formula	symmetry	system	observed	functional	remark	result
cubic SrTiO3	-	-	-	r2SCAN meta-GGA	has imaginary modes	most imaginary phonon frequency -86 cm^-1; ω_max 842 cm^-1; ωLO,max at Γ 773 cm^-1
Ti3AuC	#221	-	-	r2SCAN meta-GGA	-	ħω_p 2.8 eV; rms Fermi velocity √⟨v_F²⟩ 0.35 ×10⁶ m/s; ħω_ln 24 meV; ħω̄_2 36 meV; λ⟨ω²⟩ 260 meV²; median phonon energy weighted by α²F(ω)/ω 26 meV
chalcopyrite GaAlAs2	I-42d	-	-	r2SCAN meta-GGA	without LO-TO splitting	highest Γ-point phonon frequency 366 cm^-1
BaLuCuFeO5	#99	-	-	r²SCAN+U	-	net spin moment 0.00 μB/atom
B6P	#166	at T = 300 K	-	r2SCAN meta-GGA	-	50% quantile of the κL-weighted phonon frequency distribution for a 100 nm grain size 266 cm^-1; 90% quantile of the κL-weighted phonon frequency distribution for a 100 nm grain size 449 cm^-1
Zn5TeSe4	#160	-	-	r2SCAN meta-GGA	-	ω_max 244 cm^-1; ωLO,max at Γ 244 cm^-1; phonon band center 147 cm^-1; Debye characteristic temperature from the first moment of the phonon spectrum 282 K; largest frequency gap in the phonon band structure 0 cm^-1; ZPVE 27.3 meV atom⁻¹
AgAsO3	#148	electrons	-	r²SCAN+SOC	The undoped crystal's own electrons and holes change the coefficient by 10 μV/K or more up to 10¹⁸ per cm³ at 900 K, and the second set's often at heavier doping and lower temperature too. Those values hang on the gap, and on giving electrons and holes the same relaxation time. r2SCAN usually makes a gap too narrow. HSE06 gives these bands a gap of 2.17 eV	S at carrier concentration 1e+18 cm⁻³ and T = 900 K -444 uV/K; S at carrier concentration 1e+19 cm⁻³ and T = 900 K -282 uV/K; S at carrier concentration 1e+20 cm⁻³ and T = 900 K -114 uV/K
Ba3CaS4	#65	-	-	r²SCAN+rVV10	-	rms displacement of Ba along the a axis at 298 K 0.097 angstrom; Ba rms displacement from equilibrium along b, ⟨u_b²⟩^(1/2), at 298 K 0.097 angstrom; rms vibrational amplitude of barium in the c direction at 298 K 0.095 angstrom; rms displacement of Ca along the a axis at 298 K 0.108 angstrom; Ca rms displacement from equilibrium along b, ⟨u_b²⟩^(1/2), at 298 K 0.106 angstrom; rms vibrational amplitude of calcium in the c direction at 298 K 0.116 angstrom
Na2S2O7	#2	holes	-	r²SCAN+SOC	The holes are so heavy that they may hop rather than move in bands, which the calculation assumes	S at carrier concentration 1e+18 cm⁻³ and T = 300 K 722 uV/K; S at carrier concentration 1e+19 cm⁻³ and T = 300 K 524 uV/K; S at carrier concentration 1e+20 cm⁻³ and T = 300 K 326 uV/K; S at carrier concentration 1e+21 cm⁻³ and T = 300 K 132 uV/K
SrGaSbO5	#15	electrons	-	r²SCAN+SOC	-	peak τ-scaled power factor σS²/τ at 300 K 2.4 ×10¹⁰ W/(m K² s); peak τ-scaled power factor σS²/τ at 600 K 6.7 ×10¹⁰ W/(m K² s); peak τ-scaled power factor σS²/τ at 900 K 12 ×10¹⁰ W/(m K² s)
Ta2S	#57	at T = 600 K	-	r2SCAN meta-GGA	-	50% quantile of the κL-weighted phonon frequency distribution for a 100 nm grain size 66 cm^-1; 90% quantile of the κL-weighted phonon frequency distribution for a 100 nm grain size 175 cm^-1
β-MoB	Cmcm	-	resistivity 25 μΩ cm (β, 298 K), resistivity 25 μΩ cm (β, rhombic)	r2SCAN meta-GGA	-	a-axis resistivity at 300 K 16 μΩ·cm; ρb(300 K) 12 μΩ·cm; ρ (I ∥ c) at 300 K 11 μΩ·cm
PrZn5	#191	-	-	r2SCAN meta-GGA	-	plasma energy ħω_p along a 4.2 eV; c-axis plasma frequency 5.0 eV
CuAu-ordered CuInTe2	#115	holes	-	HSE06+SOC	-	S at carrier concentration 1e+18 cm⁻³ and T = 600 K 526 uV/K; S at carrier concentration 1e+19 cm⁻³ and T = 600 K 336 uV/K; S at carrier concentration 1e+20 cm⁻³ and T = 600 K 160 uV/K; S at carrier concentration 1e+21 cm⁻³ and T = 600 K 56 uV/K
RuTe2	#205	at T = 600 K	-	r2SCAN meta-GGA	-	cutoff frequency for 50% of the phonon heat transport 78 cm^-1; cutoff frequency for 90% of the phonon heat transport 157 cm^-1
ZnNiGaO4	#15	-	-	r²SCAN+U	-	net spin moment 0.00 μB/atom
Ag2CuPTe4	#82	at T = 300 K	-	r²SCAN+rVV10	-	50% quantile of the κL-weighted phonon frequency distribution for a 100 nm grain size 32 cm^-1; 90% quantile of the κL-weighted phonon frequency distribution for a 100 nm grain size 99 cm^-1
Bi2TiO5	#62	holes	-	r²SCAN+SOC	-	S at carrier concentration 1e+18 cm⁻³ and T = 300 K 660 uV/K; S at carrier concentration 1e+19 cm⁻³ and T = 300 K 461 uV/K; S at carrier concentration 1e+20 cm⁻³ and T = 300 K 264 uV/K; S at carrier concentration 1e+21 cm⁻³ and T = 300 K 90 uV/K
PF5	I4/m	-	-	r²SCAN and r²SCAN+rVV10	has imaginary modes	optical permittivity ε_opt 1.97; index of refraction 1.40; birefringence 0.071; reflectance R (hν < Eg) 0.028; electronic dipole polarizability 3.93 Å³ per formula unit; highest infrared-active longitudinal optical mode frequency 1058 cm^-1
CaMg2VF8	#65	-	-	r²SCAN+U	-	F_vib(50 K) 54 meV atom⁻¹; F_vib(100 K) 53 meV atom⁻¹; F_vib(200 K) 43 meV atom⁻¹; F_vib(298 K) 24 meV atom⁻¹; F_vib(600 K) -70 meV atom⁻¹; F_vib(1000 K) -253 meV atom⁻¹
Ba5SrS6	#12	holes	-	HSE06+SOC	-	S at carrier concentration 1e+18 cm⁻³ and T = 900 K 784 uV/K; S at carrier concentration 1e+19 cm⁻³ and T = 900 K 585 uV/K; S at carrier concentration 1e+20 cm⁻³ and T = 900 K 388 uV/K; S at carrier concentration 1e+21 cm⁻³ and T = 900 K 201 uV/K
MnAl2Te4	#82	at T = 300 K	-	r²SCAN+rVV10	-	size of cubic forces relative to harmonic forces in per cent for classical thermal motion 19; percent of heat-carrying phonon scattering due to four-phonon processes 10; wave-like tunneling share of κL in percent 1
PNF2	Cmc21	-	-	r²SCAN+rVV10 and r²SCAN	signs depend on the cell's orientation	piezoelectric stress coefficient e15 -0.01 C m⁻²; piezoelectric stress coefficient e24 -0.03 C m⁻²; piezoelectric stress coefficient e31 -0.02 C m⁻²; piezoelectric stress coefficient e32 -0.03 C m⁻²; piezoelectric stress coefficient e33 0.29 C m⁻²
Sr2ScAlS5	#36	-	-	r2SCAN meta-GGA	signs depend on the cell's orientation	linear EO (Pockels) coefficient r42 -1.10 pm/V; linear EO (Pockels) coefficient r23 -1.08 pm/V; linear EO (Pockels) coefficient r13 0.74 pm/V; linear EO (Pockels) coefficient r51 0.70 pm/V; linear EO (Pockels) coefficient r33 -0.57 pm/V